First-principles data

γ′-gallium(II) selenide in R-3m was studied in HSE06+D3, where its cell length a equals 3.771 Å, its c lattice constant equals 24.47 Å, its ρ_calc equals 4.917 g/cm^3, its mean NN distance equals 2.451 Å, its minimum distance from Ga to its nearest neighbors equals 2.442 Å and its maximum distance from Ga to its first-shell neighbors equals 2.460 Å. In experiments on GaSe (phase not stated), the density is 5.03 g/cm³ (298 K).
Within r2SCAN, cubic ordered BaTe0.75S0.25 in Pm-3m is found to have a Γ-point frequency of the computational cell's topmost phonon branch of 116.3 cm⁻¹ and a mixing energy relative to BaTe and BaS in the Fm-3m structure of 62.92 meV/atom.
HfPt2Au in I4/mmm (+1% biaxial strain in the (001) plane, other dimensions held) was studied in r2SCAN (remark: without LO-TO splitting), where its highest phonon wavenumber at q = 0 (without LO–TO splitting) equals 140 cm⁻¹.
tetragonal ScTiCu4ZnAl in P4/mmm was studied in PET-OMAD-S (machine-learned potential), where its formation energy equals -0.31 eV/atom.
tetragonal Ti3W2V in P4/mmm was studied in r2SCAN (remark: not the ground state; doubtful), where its average DOS within approximately ±0.2 eV of the Fermi level equals 1.795 states/eV per atom.
Within PBEsol, orthorhombic Pt5ZnAl2 in Cmmm is found to have a compression modulus of 229 GPa.
Within HSE06, CdZn3Se3Te in Cm is found to have a ρ_calc of 5.372 g/cm^3, a mean NN distance of 2.535 Å, a cell length a of 15.57 Å, a length of lattice vector b of 4.163 Å, a c lattice constant of 7.249 Å and a ∠(a, c) of the conventional cell of 117.7 deg.
Within PBEsol, orthorhombic HfPdSi in Pnma is found to have a calculated energy gap of 0.00 eV.
rhombohedral BeCd2ZnS4 in R3m was studied in r2SCAN, where its atomic volume equals 21.0 Å³/atom.
hexagonal Ba2SrCl6 in P-62m was studied in LDA (remark: without LO-TO splitting), where its highest phonon wavenumber at q = 0 (without LO–TO splitting) equals 243 cm⁻¹.
Within rev-vdW-DF2, rhombohedral In3GaGe4O14 in R-3m (remark: doubtful: it includes the strain energy of another functional's geometry) is found to have a mixing energy relative to In2Ge2O7 and Ga2Ge2O7 in the Fd-3m structure of -4.779 meV/atom.
Within PBEsol+DMFT, NaYRuH6 in F-43m (-2.4% biaxial strain in the (111) plane, other dimensions held) is found to have a calculated energy gap of 2.73 eV.
orthorhombic TaMoN2 in Pmma was studied in HSE06 (remark: doubtful: it includes the strain energy of another functional's geometry), where its formation energy equals -0.71 eV/atom.
Within r²SCANh, cubic double perovskite strontium aluminum tantalate (biaxially strained by +1% in the (110) plane) is found to have a calculated minimum vertical band gap of 4.929 eV.
TaNb2Ti2N5 in P3m1 (on the lattice of TaNb2V2N5) was studied in HSE06, where its average DOS within approximately ±0.2 eV of the Fermi level equals 0.326 states/eV per atom.
rhombohedral LiThNTe in R-3m was studied in r²SCAN+D4, where its calculated minimum vertical band gap equals 1.543 eV.
tetragonal CaHgF4 in P4/nmm (2/2 SL) was studied in PET-MAD-S 1.6 (machine-learned potential), where its compression modulus equals 93 GPa.
Within PBEsol, trigonal LaYCu2S4 in P-3m1 (remark: without LO-TO splitting) is found to have a highest phonon wavenumber at q = 0 (without LO–TO splitting) of 442 cm⁻¹.
Within PBEsol, tetragonal ScZrV2P2 in I4mm is found to have an average DOS within approximately ±0.2 eV of the Fermi level of 0.400 states/eV per atom.
Within r2SCAN, Mg2Sc2Au3Zn in P-4m2 is found to have a bulk resistivity at room temperature of 17.9 uOhm cm.
Co2PdSn4 in R-3m was studied in r2SCAN, where its atomic volume equals 18.8 Å³/atom.
K2ZnSnSeTe3 in Cm was studied in r2SCAN, where its mean distance d_avg of the 4 nearest atoms from the K site equals 3.462 Å.
Within PBEsol, tetragonal HfAsBi in P4/nmm is found to have an atomic volume of 23.2 Å³/atom.
Within HSE06, hexagonal SrZnGa4 in P6/mmm (remark: without LO-TO splitting) is found to have a highest phonon wavenumber at q = 0 (without LO–TO splitting) of 181 cm⁻¹.
monoclinic HgBiOSe in C2 was studied in PBEsol, where its lowest optical-branch frequency at the BZ center (negative for an imaginary mode) equals 22.46 cm⁻¹, its ⟨ε∞⟩ equals 12.25 and its zero-frequency electronic refractive index (directional average) equals 3.501.
Within PBEsol, orthorhombic Rb4I3BrF4 in Amm2 is found to have an atomic volume of 28.8 Å³/atom.
hexagonal Mo4AlSnC2 in P-6m2 was studied in LDA, where its average DOS within approximately ±0.2 eV of the Fermi level equals 0.664 states/eV per atom.
monoclinic indium(III) sulfide in C2/m was studied in r²SCAN+D3(BJ), where its ρ_calc equals 4.006 g/cm^3, its mean NN distance equals 2.429 Å, its cell length a equals 14.51 Å, its length of lattice vector b equals 3.980 Å, its c lattice constant equals 9.469 Å and its ∠(a, c) of the conventional cell equals 98.94 deg. As measured, In2S3 (β, I41/amd) has a density of 4.63 g/cm³ (300 K).
Within rVV10, TiSTe in P-6m2 (on the lattice of MoSTe) (remark: doubtful) is found to have a spin polarization P close to the Fermi level of 19.04 % and a maximum spin magnetic moment on a single atom of 0.161 μ_B.
monoclinic Cd3Hg3Se2Te4 in Cm was studied in MS1 (remark: doubtful: it includes the strain energy of another functional's geometry), where its formation energy equals -0.37 eV/atom.
Mg4CuGa in I422 was studied in PET-OMat-S (machine-learned potential), where its compression modulus equals 53 GPa.
monoclinic C4Nb5Mo3 in Cm was studied in HSE06, where its atomic volume equals 13.2 Å³/atom.